[r2SCAN] CuAl2 (copper dialuminide) (space group No. 140), decohesion between adjacent (110) planes, C16 type, interplanar gap 1.35 Å at the cut, outermost layers holding 1 and 2 Al atoms per cell on the two faces: dangling-bond density of the as-cut surface = 44.2 per nm², constrained (uniaxial-strain) modulus M normal to the plane = 206 GPa
[r2SCAN] NiAl (nickel monoaluminide) (space group No. 221), decohesion between adjacent (210) planes, interlayer spacing 0.64 Å at the cut, Ni termination on one face and Al on the other: dangling-bond density of the as-cut surface = 76.5 per nm², constrained (uniaxial-strain) modulus M normal to the plane = 292 GPa